Calculated properties

r2SCAN+rVV10 gives a Zr atom (bonded to 4 N, and to 3 O of the surface) of intact adsorbed Zr(NMe2)4 on clean α-Al$_{2}$O$_{3}$(0001) (coverage 0.73 per nm²) a shortest bond length Zr-N of 2.11 Å, a longest bond length Zr-N of 2.35 Å, a shortest bond length Zr-O (to the surface) of 2.37 Å, a longest bond length Zr-O (to the surface) of 2.40 Å and a height above the adsorbate-free surface's top heavy atom of 1.8 Å.
r2SCAN+rVV10 gives a Zr atom (bonded to 3 N and 5 C, and to O of the surface) of intact adsorbed ZrCp(NMe2)3 on clean MgO(100) (coverage 0.71 per nm²) (remark: a bond of the surface opens) a shortest bond length Zr-N of 2.14 Å, a longest bond length Zr-N of 2.21 Å, a shortest bond length Zr-C of 2.63 Å, a longest bond length Zr-C of 2.75 Å, a bond length Zr-O (to the surface) of 2.27 Å and a height above the adsorbate-free surface's top heavy atom of 2.8 Å.
r2SCAN+rVV10 gives a Zr atom (in C7H13N2Zr; bonded to 2 N and 5 C, and to N of the surface) of the adsorbed product of the step N-Zr(C5H5)(NMe2)2* + NH3 → N-Zr(C5H5)(NH2)(NMe2)* + HNMe2 (earlier: ZrCp(NMe2)3 binds at N-H and loses NMe2 as HNMe2) on (0001) face of beta-Si$_{3}$N$_{4}$ bearing 6.0 NH$_{2}$ and 6.0 NH species per square nanometre (coverage 0.67 per nm²) (remark: the product may have lower forms) a shortest bond length Zr-N of 2.04 Å, a longest bond length Zr-N of 2.09 Å, a shortest bond length Zr-C of 2.53 Å, a longest bond length Zr-C of 2.58 Å, a bond length Zr-N (to the surface) of 2.07 Å and a height above the adsorbate-free surface's top heavy atom of 2.0 Å.
r2SCAN+rVV10 gives a Zr atom (in C9H17N2O3Zr; bonded to 2 N and 3 C, and to 2 O of the surface) of the adsorbed product of the step O-Zr(C5H5)(NMe2)2* + O3 → O-Zr(NMe2)2(C5H5O3)* (earlier: ZrCp(NMe2)3 binds at O-H and loses NMe2 as HNMe2) on monoclinic ZrO$_{2}$($\bar{1}$11) hydroxylated to 4.5 bridged OH groups/nm² (coverage 0.75 per nm²) (remark: the product may have lower forms) a shortest bond length Zr-N of 2.23 Å, a longest bond length Zr-N of 2.27 Å, a shortest bond length Zr-C of 2.50 Å, a longest bond length Zr-C of 2.61 Å, a shortest bond length Zr-O (to the surface) of 1.89 Å and a longest bond length Zr-O (to the surface) of 2.17 Å.